cubic Al3InP4 (P-43m, #215), O interstitial, alloy with an ordered atomic arrangement by r2SCAN → minimum O–P interatomic distance in charge state 0 1.61 angstrom, minimum O–Al interatomic distance in charge state -2 1.88 angstrom